Calculated properties

Sr2CuIn8 in P4/mmm; r2SCAN meta-GGA; mean atoms-in-molecules (AIM) basin volume for Sr 18.9 Å³; mean atoms-in-molecules (AIM) basin volume for Cu 17.4 Å³; mean atoms-in-molecules (AIM) basin volume for In 28.8 Å³
Tl2NpGeS4 in P2/m, no. 10; r2SCAN+rVV10; mean atoms-in-molecules (AIM) basin volume for Tl 29.3 Å³; mean atoms-in-molecules (AIM) basin volume for Np 19.2 Å³; mean atoms-in-molecules (AIM) basin volume for Ge 17.0 Å³; mean atoms-in-molecules (AIM) basin volume for S 26.6 Å³
YPSe in Pnma, no. 62; r2SCAN meta-GGA; mean atoms-in-molecules (AIM) basin volume for Y 14.4 Å³; mean atoms-in-molecules (AIM) basin volume for P 21.2 Å³; mean atoms-in-molecules (AIM) basin volume for Se 27.9 Å³
YRuGa4 in Pmma, no. 51; r2SCAN meta-GGA; mean atoms-in-molecules (AIM) basin volume for Y 16.1 Å³; mean atoms-in-molecules (AIM) basin volume for Ru 19.5 Å³; mean atoms-in-molecules (AIM) basin volume for Ga 17.8 Å³
clinopyroxene CaFeSi2O6; r2SCAN+U; mean atoms-in-molecules (AIM) basin volume for Ca 11.7 Å³; mean atoms-in-molecules (AIM) basin volume for Fe 9.2 Å³; mean atoms-in-molecules (AIM) basin volume for Si 2.8 Å³; mean atoms-in-molecules (AIM) basin volume for O 14.4 Å³
CsTeF6 in R-3m; r2SCAN meta-GGA; mean atoms-in-molecules (AIM) basin volume for Cs 36.1 Å³; mean atoms-in-molecules (AIM) basin volume for Te 10.4 Å³; mean atoms-in-molecules (AIM) basin volume for F 18.1 Å³
Ba4GaON3 in Pbca, no. 61; r2SCAN meta-GGA; mean atoms-in-molecules (AIM) basin volume for Ba 25.5 Å³; mean atoms-in-molecules (AIM) basin volume for Ga 13.5 Å³; mean atoms-in-molecules (AIM) basin volume for O 20.3 Å³; mean atoms-in-molecules (AIM) basin volume for N 18.5 Å³
Mg8RhGa2 in C2/m, no. 12; r2SCAN meta-GGA; mean atoms-in-molecules (AIM) basin volume for Mg 7.8 Å³; mean atoms-in-molecules (AIM) basin volume for Rh 57.5 Å³; mean atoms-in-molecules (AIM) basin volume for Ga 46.8 Å³